First-principles data

Q: What does r2SCAN give for Y₂RhIrAl in Imm2?
A: The highest phonon energy is 45 meV.

Task: estimate the PBEsol on HSE06 bands result for n-type carriers in GaAs.
Answer: highest phonon energy 35 meV

Q: What does r2SCAN give for Pd₅ZnS in P4/mmm?
A: The highest phonon energy is 36 meV.

Task: estimate the r2SCAN result for Sc₁₀Ge₃Si₃ in P6̄2m.
Answer: highest phonon energy 42 meV

Q: What does PBEsol + spin-orbit coupling give for Li₂AgSn in F4̄3m?
A: The highest phonon energy is 45 meV.

Q: What does r2SCAN give for Pt₅PbSi in P4/mmm?
A: The highest phonon energy is 47 meV.

Task: estimate the r2SCAN result for D03 LaMg₃.
Answer: highest phonon energy 29 meV

Q: What does r2SCAN give for PtSi in I4/mcm?
A: The highest phonon energy is 57 meV.